Simulation summary

transition-state theory on r2SCAN+rVV10 (no better than guessing on published processes) run on clean W(110) vs. a-Si₃N₄, σ(NH₂) = 4.3 nm⁻², σ(NH) = 4.3 nm⁻², initial uptake of tetrakis(dimethylamido)hafnium after the inhibitor bis(dimethylamino)dimethylsilane (100 Pa; a full layer wherever it stays), precursor supplied at 10 Pa (remark: this method missed its lab check on sticking probabilities; first steps on ideal surfaces, not a film's selectivity; one patch of a glass that a learned potential made; the slab has a lower form; this approach missed its lab check on selectivity; uptake on W(110) may be too high) finished: log10 of the relative uptake rate on W(110) versus Si₃N₄ at 150 °C = -18.0, log10 of the relative uptake rate on W(110) versus Si₃N₄ at 250 °C = -14.9, log10 of the relative uptake rate on W(110) versus Si₃N₄ at 350 °C = -12.6